First-principles data

In4SnSe4 [Pa-3], interstitial Cl by a hydrogen-like model (on r²SCAN's band mass) (remark: a hydrogen-like estimate) => donor transition level below the conduction band minimum 0.01 eV, ionization energy of the deepest defect level, measured from the nearer band edge 0.01 eV
YNbO2(SeO3)2 [Cmce], As on Se's site by r²SCAN, against HSE06's band edges => donor transition level below the conduction band minimum 2.07 eV, ionization energy of the deepest defect level, measured from the nearer band edge 1.77 eV, acceptor level above the VBM 1.77 eV, classical carrier capture barrier ΔE_b 0.46 eV, photon energy at the acceptor emission maximum 1.43 eV
MgBeSn2As4 [#82], Zn in an interstitial position (Zn_i) by r²SCAN+rVV10, against HSE06's band edges => donor transition level below the conduction band minimum 0.40 eV, ionization energy of the deepest defect level, measured from the nearer band edge 0.40 eV
Cd2SnSiP4 [I-4], Ga on Si's site by r²SCAN, against HSE06's band edges => donor transition level below the conduction band minimum 1.76 eV, acceptor level above the VBM 0.19 eV, ionization energy of the deepest defect level, measured from the nearer band edge 0.19 eV
ordered Mg0.5Hg0.5SiAs2 [#82], Co dopant on a Si site (Co_Si) by r²SCAN, against HSE06's band edges => donor transition level below the conduction band minimum 1.05 eV, acceptor level above the VBM 0.57 eV, ionization energy of the deepest defect level, measured from the nearer band edge 0.60 eV, defect-related photoluminescence (PL) peak energy 0.78 eV, classical carrier capture barrier ΔE_b 1.51 eV
chalcopyrite magnesium germanium diarsenide, Mn dopant on a Ge site (Mn_Ge) by r²SCAN, against HSE06's band edges => donor transition level below the conduction band minimum 1.33 eV, acceptor level above the VBM 0.60 eV, ionization energy of the deepest defect level, measured from the nearer band edge 0.60 eV
ordered MgSn0.5Ge0.5P2 [#82], Cu dopant on a Sn site (Cu_Sn) by r²SCAN, against HSE06's band edges => donor transition level below the conduction band minimum 2.13 eV, acceptor level above the VBM 0.70 eV, defect-related photoluminescence (PL) peak energy 1.41 eV, classical carrier capture barrier ΔE_b 3.10 eV
LN-type zinc metatitanate, Cu dopant on a Zn site (Cu_Zn) by r²SCAN, against HSE06's band edges => donor transition level below the conduction band minimum 2.87 eV, acceptor level above the VBM 2.67 eV, ionization energy of the deepest defect level, measured from the nearer band edge 1.90 eV
BeCdSi2As4 [#82], Ir dopant on a Si site (Ir_Si) by r²SCAN, against HSE06's band edges => donor transition level below the conduction band minimum 1.21 eV, acceptor level above the VBM 1.06 eV, ionization energy of the deepest defect level, measured from the nearer band edge 0.74 eV
GaGe2Sb [#122], Na in an interstitial position (Na_i) by a hydrogen-like model (on r²SCAN+rVV10's band mass) (remark: a hydrogen-like estimate) => donor transition level below the conduction band minimum 0.00 eV, ionization energy of the deepest defect level, measured from the nearer band edge 0.00 eV
ordered Cd0.5Zn0.5S [#115], Sn dopant on a S site (Sn_S) by r²SCAN, against HSE06's band edges => donor transition level below the conduction band minimum 1.37 eV, acceptor level above the VBM 2.04 eV, ionization energy of the deepest defect level, measured from the nearer band edge 1.17 eV
β-Ga2O3 [C2/m], N on O's site by r²SCAN, against HSE06's band edges => donor transition level below the conduction band minimum 2.80 eV, depth of the deepest energy level introduced by nitrogen 1.38 eV, acceptor level above the VBM 3.02 eV
Pb3O4 [P42/mbc], interstitial Mg by r²SCAN, against HSE06's band edges => donor transition level below the conduction band minimum 0.48 eV, ionization energy of the deepest defect level, measured from the nearer band edge 0.48 eV
Cu6Zn3Sn3Se4S8 [Cm], Ni on Cu's site by r²SCAN, against HSE06's band edges => donor transition level below the conduction band minimum 0.34 eV, ionization energy of the deepest defect level, measured from the nearer band edge 0.34 eV, classical carrier capture barrier ΔE_b 0.51 eV, photon energy at the acceptor emission maximum 0.48 eV
Nb2MoO8 [P1], Y on Nb's site by r²SCAN, against HSE06's band edges => donor transition level below the conduction band minimum 1.46 eV, acceptor level above the VBM 1.83 eV, ionization energy of the deepest defect level, measured from the nearer band edge 1.46 eV, defect-related photoluminescence (PL) peak energy 0.54 eV, classical carrier capture barrier ΔE_b 0.05 eV
Al4GeO8 [#12], Li in an interstitial position (Li_i) by r²SCAN, against HSE06's band edges => donor transition level below the conduction band minimum 1.03 eV, ionization energy of the deepest defect level, measured from the nearer band edge 1.03 eV
Zn3BeO4 [#121], Cu dopant on a Zn site (Cu_Zn) by r²SCAN, against HSE06's band edges => donor transition level below the conduction band minimum 2.75 eV, acceptor level above the VBM 2.88 eV, ionization energy of the deepest defect level, measured from the nearer band edge 0.64 eV
Al2Si2O7 [C2/c], interstitial Na by r²SCAN, against HSE06's band edges => donor transition level below the conduction band minimum 0.86 eV, ionization energy of the deepest defect level, measured from the nearer band edge 0.86 eV
InRe4C14O14I3 [P-1], interstitial H by r²SCAN+rVV10, against HSE06's band edges => donor transition level below the conduction band minimum 1.78 eV, acceptor level above the VBM 1.11 eV, ionization energy of the deepest defect level, measured from the nearer band edge 1.11 eV, formation energy of H_i⁺ at the VBM 1.11 eV
LuBi3O6 [#148], Pb dopant on a Bi site (Pb_Bi) by r²SCAN, against HSE06's band edges => donor transition level below the conduction band minimum 2.44 eV, ionization energy of the deepest defect level, measured from the nearer band edge 1.01 eV, acceptor level above the VBM 1.01 eV, classical carrier capture barrier ΔE_b 0.84 eV, photon energy at the acceptor emission maximum 1.76 eV
K2NiF4-type Ca2SiO4 [I4/mmm], interstitial Be by r²SCAN, against HSE06's band edges => donor transition level below the conduction band minimum 1.14 eV, ionization energy of the deepest defect level, measured from the nearer band edge 1.14 eV
ordered Ga0.25Al1.75O3 [#148], Co dopant on a Ga site (Co_Ga) by r²SCAN, against HSE06's band edges => donor transition level below the conduction band minimum 5.81 eV, acceptor level above the VBM 3.84 eV, ionization energy of the deepest defect level, measured from the nearer band edge 3.56 eV
Ca2Ga2O5 [#46], Co dopant on a Ga site (Co_Ga) by r²SCAN, against HSE06's band edges => donor transition level below the conduction band minimum 2.80 eV, acceptor level above the VBM 2.39 eV, ionization energy of the deepest defect level, measured from the nearer band edge 1.63 eV
ordered In0.125Ga0.875Sb [#216], Mg in an interstitial position (Mg_i) by a hydrogen-like model (on r²SCAN+rVV10's band mass) (remark: a hydrogen-like estimate) => donor transition level below the conduction band minimum 0.00 eV, ionization energy of the deepest defect level, measured from the nearer band edge 0.02 eV
ZnBeGe2N4 [#82], Cr dopant on a Ge site (Cr_Ge) by r²SCAN, against HSE06's band edges => donor transition level below the conduction band minimum 2.32 eV, ionization energy of the deepest defect level, measured from the nearer band edge 1.51 eV, acceptor level above the VBM 3.23 eV
Cs2LiAsO4 [#36], H in an interstitial position (H_i) by r²SCAN, against HSE06's band edges => donor transition level below the conduction band minimum 2.12 eV, ionization energy of the deepest defect level, measured from the nearer band edge 2.12 eV, acceptor level above the VBM 3.70 eV, formation energy of H_i⁺ at the VBM relative to H2 gas -1.66 eV
ordered Mg0.75Hg0.25S [#215], Ni in an interstitial position (Ni_i) by r²SCAN, against HSE06's band edges => donor transition level below the conduction band minimum 0.56 eV, ionization energy of the deepest defect level, measured from the nearer band edge 1.27 eV
Ga7Te10 [#155], Zn in an interstitial position (Zn_i) by r²SCAN+rVV10, against HSE06's band edges => donor transition level below the conduction band minimum 0.63 eV, ionization energy of the deepest defect level, measured from the nearer band edge 0.63 eV
CuBe2GaS4 [I-42m], Bi on S's site by r²SCAN, against HSE06's band edges => donor transition level below the conduction band minimum 2.44 eV, acceptor level above the VBM 2.02 eV, ionization energy of the deepest defect level, measured from the nearer band edge 1.39 eV
Cd2OTe [#122], Cd self-interstitial (Cd_i) by a hydrogen-like model (on r²SCAN's band mass) (remark: a hydrogen-like estimate) => donor transition level below the conduction band minimum 0.01 eV, ionization energy of the deepest defect level, measured from the nearer band edge 0.02 eV
Lu2Mo4O15 [#14], N in an interstitial position (N_i) by r²SCAN, against HSE06's band edges => donor transition level below the conduction band minimum 2.69 eV, acceptor level above the VBM 3.60 eV, ionization energy of the deepest defect level, measured from the nearer band edge 2.09 eV
Bi2ZrO5 [#62], N in an interstitial position (N_i) by r²SCAN, against HSE06's band edges => donor transition level below the conduction band minimum 1.52 eV, acceptor level above the VBM 1.07 eV, ionization energy of the deepest defect level, measured from the nearer band edge 1.07 eV